First-principles data

the study of doping limits (r²SCAN, against HSE06's band edges) run on bixbyite In2O3 (Ia-3) finished: p-type dopability limit above the valence band edge = 0.94 eV, n-type pinning energy below the CBM = -2.18 eV
the study of doping limits (r²SCAN, against HSE06's band edges) run on LiLa2CuO2Se2 (#129) finished: p-type dopability limit above the valence band edge = -0.85 eV, n-type pinning energy below the CBM = 1.98 eV
the study of doping limits (r²SCAN+rVV10, against HSE06's band edges) run on GeW2AsSe4 (P-6) finished: p-type dopability limit above the valence band edge = -0.50 eV, n-type pinning energy below the CBM = -0.06 eV
the study of doping limits (r²SCAN+rVV10, against HSE06's band edges) run on Li2Ca2SbAs (Pmc21) finished: p-type dopability limit above the valence band edge = -0.78 eV, n-type pinning energy below the CBM = -0.24 eV
the study of doping limits (r²SCAN+rVV10, against HSE06's band edges) run on YZnAsO (R-3m) finished: p-type dopability limit above the valence band edge = -1.07 eV, n-type pinning energy below the CBM = 0.63 eV
the study of doping limits (r²SCAN, against HSE06's band edges) run on CaO3 (Aea2) finished: p-type dopability limit above the valence band edge = -0.75 eV
the study of doping limits (r²SCAN+rVV10, against HSE06's band edges) run on BaHfTeSe2 (#62) finished: p-type dopability limit above the valence band edge = -0.62 eV, n-type pinning energy below the CBM = -0.50 eV
the study of doping limits (r²SCAN, against HSE06's band edges) run on Hg5Ga2Se8 (#81) finished: p-type dopability limit above the valence band edge = 0.79 eV, n-type pinning energy below the CBM = -0.12 eV
the study of doping limits (r²SCAN, against HSE06's band edges) run on Ca12PbO13 (#87) finished: p-type dopability limit above the valence band edge = -0.07 eV, n-type pinning energy below the CBM = 2.27 eV
the study of doping limits (r²SCAN, against HSE06's band edges) run on MgSn3O7 (#2) finished: p-type dopability limit above the valence band edge = 1.73 eV, n-type pinning energy below the CBM = -0.65 eV
the study of doping limits (r²SCAN, against HSE06's band edges) run on Al2AsP (Pmc21) finished: p-type dopability limit above the valence band edge = -0.48 eV, n-type pinning energy below the CBM = -0.43 eV, max(n-type doping limit below CBM, p-type doping limit above VBM) = -0.43 eV
the study of doping limits (r²SCAN, against HSE06's band edges) run on Ba2CdAs2 (#62) finished: p-type dopability limit above the valence band edge = -0.44 eV, n-type pinning energy below the CBM = -0.37 eV